Calculated properties

crystal; space group; theory; remark; highest optical phonon frequency at Γ [cm⁻¹]
RbSnTe2S; P-1, no. 2; PET-MAD-S 1.6 (machine-learned potential); without LO-TO splitting; 339
InAl5As6; C2, no. 5; DFT-PBEsol; without LO-TO splitting; 369
Fr2KAlCl6; Fm-3m; PET-MAD-S 1.6 (machine-learned potential); without LO-TO splitting; 327
Fe4PdNi7; P-1; EAM (force field); without LO-TO splitting; 293
LaFAt2; R3m; PET-MAD-S 1.6+D3(BJ) (machine-learned potential); without LO-TO splitting; 241
LaGaSbBi; C2221, no. 20; PET-OMat-S (machine-learned potential); without LO-TO splitting; 192
TiAg2Cu3Al4; Cm, no. 8; PET-OMat-S (machine-learned potential); without LO-TO splitting; 352
HfTiNbPd; P4mm, no. 99; PET-MAD-S 1.6 (machine-learned potential); without LO-TO splitting; 248
Ni5Cu4; I4/mmm, no. 139; MACE-MPA-0 (machine-learned potential); without LO-TO splitting; 235
MgPtSn; P-62m, no. 189; PET-OMat-S (machine-learned potential); without LO-TO splitting; 242
ZrTa2SiC4; P3m1, no. 156; PET-OMat-S (machine-learned potential); without LO-TO splitting; 711
GaAl2PAs2; Immm; DFT-PBEsol; without LO-TO splitting; 286
Cu2ZnCl4; I-42m, no. 121; DFT-PBEsol; without LO-TO splitting; 288
YSc2Cu; Cmcm; DFT-PBEsol; without LO-TO splitting; 246
SrTl2O2; R-3m, no. 166; rVV10; without LO-TO splitting; 400
Pt2Zn4AlSi; P-6m2, no. 187; DFT-PBEsol; without LO-TO splitting; 388
Pd2CuAl3; P4/mmm, no. 123; DFT-PBEsol; without LO-TO splitting; 325
InMnVF6; P312, no. 149; PET-OMat-S (machine-learned potential); without LO-TO splitting; 464
BaMnIrAs2; I-4m2, no. 119; SevenNet-0 (machine-learned potential); "not the ground state; without LO-TO splitting"; 207
La2Cu2Ga; P4/mbm, no. 127; SevenNet-l3i5 (machine-learned potential); without LO-TO splitting; 176
LaYGa2; P4/mmm, no. 123; DFT-PBEsol; without LO-TO splitting; 153
alpha-TiCu4; -; DFT-PBEsol; without LO-TO splitting; 278
Hf5ZrRu6; Cmmm, no. 65; DFT-PBEsol; without LO-TO splitting; 235
Pt2NiAg; P4/mmm; MACE-MPA-0 (machine-learned potential); without LO-TO splitting; 224
W4Mo4Cr; Fmmm, no. 69; PET-OMat-S (machine-learned potential); without LO-TO splitting; 259
WVO4; Pbcn, no. 60; MACE-MPA-0 (machine-learned potential); "not the ground state; without LO-TO splitting"; 584
NbNi2Al3; P4/mmm, no. 123; DFT-PBEsol; without LO-TO splitting; 367
LaIrGe; P63/mmc; DFT-PBEsol; without LO-TO splitting; 237
Mg3Y3IrPt2; P-62m, no. 189; MACE-MPA-0 (machine-learned potential); without LO-TO splitting; 284
Cd2SnBr6; C2/m, no. 12; PET-MAD-S 1.6+D3(BJ) (machine-learned potential); without LO-TO splitting; 161
Pd6CuAs; I4/mmm, no. 139; DFT-PBEsol; without LO-TO splitting; 232
CdSbSe2I; C2/m; PET-OMAD-S (machine-learned potential); without LO-TO splitting; 201